We ran RPBE on rescaled r²SCAN geometries on the nitrogen interstitial (Nᵢ) in RhSi (space group Pnma, No. 62) (energetically preferred site, N with 3 Si and 1 Rh neighbors, referenced to N₂ gas) (remark: not checked against measurements) and found that its energy of solution ΔE_sol (ZPE not included) is 2.36 eV and its energy of dissolution (r2SCAN ZPVE included) is 2.40 eV. When arsenic replacing silicon at the intrinsic stacking fault on the (111) plane in SiC (space group F-43m, No. 216) (defect charge of +1) is calculated with r²SCAN (VASP) (remark: not checked against measurements; uncertain by about 0.01 eV from the potential step across the fault), the dopant segregation energy at the site closest to the fault plane, taken from the side of the polar fault with the lower dopant energy, negative values meaning segregation is favored is 0.139 eV and the dopant segregation energy at the most favorable site near the fault, taken from the side of the polar fault with the lower dopant energy, negative values meaning segregation is favored is 0.032 eV. We ran r²SCAN+rVV10 on the etch step NF3(g) → 3 F (each on 1 Ga) + N (on 1 N), which frees N2 (NF3 breaking its N-F bond) on clean GaN(10-10) (A_cell = 0.99 nm²) (remark: charges from the smooth valence density) and found that its AIM atomic charge of the reacting Ga at the TS geometry is 1.63 e and its AIM atomic charge of the reacting F at the TS geometry is -0.43 e. We ran r2SCAN meta-GGA on the oxygen-carbon pair (Oᵢ–C_{Si}) in alpha-quartz SiO₂ (space group P3₂21, No. 154) (charge 0, C1 symmetry, atom: the defect's C, with 4 O as neighbours) and found that its largest principal self-force constant with all other atoms frozen is 45.4 eV/Å², its on-site force constant along the intermediate principal axis (all other atoms fixed) is 41.0 eV/Å² and its minimum principal value of the onsite force-constant tensor Φii (all other atoms clamped) is 39.1 eV/Å². When (dimethylamino)trimethylsilane adsorbed on clean (001) surface of C54-TiSi₂ (in-plane cell area 1.57 nm²) is calculated with RPBE//r²SCAN+rVV10 (remark: not checked against measurements; includes a rearrangement of the surface; the slab has a lower form), the adsorption energy for molecular (undissociated) adsorption, negative if favorable is 0.46 eV. We ran r²SCAN on HSE06 geometries on the vacancy-carbon pair (VAl–CAl) in sapphire (Al₂O₃) (charge +3, spin 5/2, about C1 symmetry, nucleus: Al with 6 O at 1.83 to 2.00 Å, 1.98 Å from the atom with the most spin) (remark: the isotropic part lacks core polarization) and found that its a_iso(²⁷Al) is -7.58 MHz and its axial part b of the aluminum-27 hyperfine interaction (A∥ = A_iso + 2b) is 0.08 MHz. We ran PBEsol on HSE06 geometries on interstitial H (charge -1; 0.6 Å into the amorphous SiO2 from the interface; nearest its centre are H at 0.0 Å, Si at 1.5 Å and O at 2.3 Å) in a stack of SiO2 on Si(111) (remark: atoms' shifts narrowly missed their lab check; one small model of the interface) and found that its O 1s ΔBE due to the defect (initial state, single atom, r = 2.8 Å from the defect centre) is -0.46 eV, its O 1s ΔBE due to the defect (initial state, single atom, r = 2.9 Å from the defect centre) is -0.40 eV, its Si 2p ΔBE due to the defect (initial state, single atom, r = 3.2 Å from the defect centre) is -0.45 eV, its Si 2p ΔBE due to the defect (initial state, single atom, r = 3.3 Å from the defect centre) is -0.34 eV, its O 1s ΔBE due to the defect (initial state, single atom, r = 3.3 Å from the defect centre) is -0.41 eV and its Si 2p ΔBE due to the defect (initial state, single atom, r = 3.4 Å from the defect centre) is -0.37 eV. When the gas-phase dissociative ionization e⁻ + hfac → CF3C(O)CHCO⁺ + CF3 + 2 e⁻ (parent molecule: the neutral radical of the hexafluoroacetylacetonato ligand) is calculated with ωB97M-V//ωB97X-D3(BJ) (remark: not checked against measurements), the minimum energy thermochemically required for the reaction at 0 K is 11.22 eV. We ran r²SCAN+rVV10 on wurtzite Al0.67Sc0.33N with Be on 8.33% of the cation sites and O on 8.33% of the anion sites (stress-free, one quasi-random Al28Sc16Be4N44O4 cell, lowest unconstrained path found for polarization reversal in 48 formula units) (remark: not checked against measurements) and found that its ΔEsw (switching barrier) is 48.9 meV per formula unit. We ran LDA on r²SCAN+rVV10 geometries on an MFM capacitor at V = 0 (film: Pca21 Hf₀.₅Zr₀.₅O₂ (001), both electrodes: W (110)) (8 cation planes thick, ordered alloy, bcc W strained to fit the film, abrupt single-domain model, polarization counted from cubic fluorite, with Nb in place of all the outermost cations and 1/2 O added for each outermost cation at its top interface, polarized away from the top interface) (remark: not checked against measurements) and found that its out-of-plane electric field Ez inside the film (negative if antiparallel to P) is 0.7 MV/cm. We ran r²SCAN ΔSCF on r²SCAN+rVV10 geometries on a C atom (in C8H20N2Si; bonded to 3 H and C; C-C 1.53 Å; one of 3 alike) of reacted SiH2(NHtBu)2 (split into C8H21N2Si (on Ru) and H (on Ru)) on clean (0001) surface of ruthenium (θ = 0.63 nm⁻²) (remark: not checked against measurements; other products may be lower) and found that its initial-state part of the C 1s shift (relative to C bonded to 3 H and C in gaseous SiH2(NHtBu)2, after adding the adsorbate-free surface's work function) is 1.16 eV. When a surface Al atom (bonded to 6 Ru and 3 Al, and to C and Ru of the adsorbate; level with the adsorbate-free surface's top heavy atom) beside intact adsorbed tricarbonyl(2,3-dimethylbutadiene)ruthenium on pristine RuAl(110) (θ = 1.00 nm⁻²) is calculated with PBEsol ΔSCF on r²SCAN+rVV10 geometries (remark: its lab check passed, but had no case like this; its calibration, in a metal, may not carry over; at best metastable, as a reacted form is lower), the aluminum 2p3/2 electron binding energy below the Fermi level after calibration against a single experimental peak is 72.12 eV. We ran rev-vdW-DF2 on CH2CCH adsorbed on Cu(111) (remark: this method missed its lab check) and found that its formation energy referenced to gas-phase CH₄ and H₂ is 4.44 eV. When the reaction Ru(chd)(CO)3 → Ru(chd)(CO)2* + CO* (Ru(chd)(CO)3 = tricarbonyl(1,3-cyclohexadiene)ruthenium) at a full inhibitor layer of butanal (bound by butanal → C4H7O* + ½ H2; 5.6 per nm²), less one molecule per cell, on pristine TiN(100) (1.78 nm² surface unit cell, gas-phase pressure of 10 Pa) is calculated with transition-state theory on optB88-vdW//r²SCAN+rVV10 (remark: not checked against measurements; its electronic state is in doubt; with estimated vibrations), the log10 of the forward rate constant from the adsorbed state (s⁻¹) at 250 °C is -6.1. We ran r²SCAN+rVV10 on the band of the Si-H stretch of SiH bonded to three Si (9 modes per cell) on H/Si(111) at 1 ML coverage (one H atop each surface Si) (1.2 nm² per periodic cell) and found that its ω_harm (intensity-weighted mean) is 2152 cm^-1, its ν_anh (Morse estimate) is 2071 cm^-1 and its harmonic frequency with H replaced by D is 1548 cm^-1. We ran ωB97M-V//ωB97X-D3(BJ) on gaseous Ru(CO) (name: carbonylruthenium) (remark: spin-contaminated) and found that its E(anion, optimized) − E(anion, neutral geometry) is -0.05 eV. We ran RPBE on rescaled r²SCAN geometries on a substrate-free layer, 0.38 nm thick, parallel to the (110) plane of CoSi₂ (space group Fm-3m, No. 225) (2-layer slab) (remark: this method missed its lab check on elements' work functions) and found that its work function is 4.67 eV. When the band of the Si-N stretch of N bonded to three Al and Si (mixed with the skeletal bend at Al bonded to four N; one mode per cell) at the reacting site after the step SiMe3(NMe2) → SiMe3* + NMe2* on bare AlN(10-10) (0.9 nm² per periodic cell) is calculated with r²SCAN+rVV10 (remark: not checked against measurements; the product may have lower forms), the integrated IR absorption intensity per cell, polarised along the surface normal is 51 km/mol. When Rh(C₂H₄)(CO)₂* → Rh(CO)₂* + C₂H₄* on Al/Rh-terminated RhAl(110) is calculated with harmonic transition-state theory on RPBE//rev-vdW-DF2, the log10 k_fwd (s⁻¹) at 200 °C is 8.5, the log10 k_fwd (s⁻¹) at 300 °C is 9.5, the log10 k_fwd (s⁻¹) at 400 °C is 10.2 and the log10 of the reverse rate constant in s⁻¹ at 300 °C, per site at unit coverages is 8.0. When the band of the rock of CH3 bonded to Si (the highest in wavenumber of 3 such; 3 modes per cell) at the reacting site after the step Ge-H* + SiMe3(NMe2) → Ge-SiMe3* + HNMe2 on H/Ge(100)-(2×1) at 1 ML coverage (one H on each dimerized Ge) (1.3 nm² per periodic cell) is calculated with DFT (PBEsol) (remark: not checked against measurements; the product may have lower forms; rough, from few k-points), the per-cell infrared absorption intensity summed over x and y in the surface plane is 250 km/mol. We ran rev-vdW-DF2 on Rh(CO)₂ on O-precovered Rh(111) (9.9 O/nm²) (slab cell with a surface area of 1.01 nm²) (remark: the search may have missed a lower arrangement of the layer) and found that its d_min(Rh_ads-Rh_surf) is 2.79 angstrom, its Rh–C bond length in the adsorbate is 1.85 angstrom and its C–O bond length in the adsorbate is 1.15 angstrom. We ran r²SCAN+rVV10 on an S atom (in SH; bonded to H, and to 2 Zn of the surface) of reacted H2S (split into SH (on Zn) and H (on O)) on clean surface of InGaZnO₄ in the amorphous phase (θ = 0.86 nm⁻²) (remark: one small patch, and a learned potential made the glass; other products may be lower) and found that its bond length d(S-H) is 1.34 angstrom, its min. S-Zn bond length (to surface) is 2.33 angstrom, its max. S-Zn bond length (adsorbate-substrate) is 2.42 angstrom and its height h above the top non-H atom of the adsorbate-free slab is 0.5 angstrom. We ran ωB97M-V/SMD//B3LYP-D4 on Mo–O bond breaking mediated by two HF in the MoO₃ model compound MoO₂(OH)-OMoO₂OH in water (3 extra explicit H2O, [preassociated etchant] = 1 M, via initial coordination of the entering group to the metal) (remark: this method missed its lab check; in ωB97M-V/SMD it lies below a neighboring minimum, so is no barrier from that side; includes the metal's uptake of water; the metal may hold too few waters; forms with a further bridge, which can be much lower, were left out) and found that its TS4 Gibbs energy ΔG referenced to the separate reactants at 25 °C (Mo–O bond rupture) is 1.3 kJ/mol. When the Zn-O cleavage step in wet etching of In, Ga, Zn or Sn oxide (e.g. IGZO or ITO) with aqueous H₂SO₄ (cluster model Zn(OH)(H₂O)₂-OZn(OH)(H₂O)₂) (3 extra explicit H2O, [preassociated etchant] = 1 M, via initial coordination of the entering group to the metal) is calculated with ωB97M-V/SMD//B3LYP-D4 (remark: this method missed its lab check; includes the metal's uptake of water; the metal may hold too few waters; forms with a further bridge, which can be much lower, were left out), the G_rel of the reactant complex (RC) at 25 °C, with the infinitely separated reactants set to zero is -110.9 kJ/mol, the Gibbs free energy change at 25 °C from the separated reactants to transition state 1 (Zn-O bond-forming step) is -103.5 kJ/mol, the ΔG of the intermediate vs. separated reactants (bond intact, new ligand other than H2O on the metal, 25 °C) is -122.4 kJ/mol, the Gibbs free energy of TS2 (Zn–O bond cleavage with H transfer) relative to the separated reactants at 25 °C is -84.0 kJ/mol and the Gibbs free energy change from the separated reactants to the product complex at 25 °C is -96.1 kJ/mol.